Computed values

formula, symmetry, case, method, mean atomic volume [A^3/atom]
monoclinic W3Mo2, "C2/m, no. 12", +2% (010) biaxial strain, EAM (force field), 16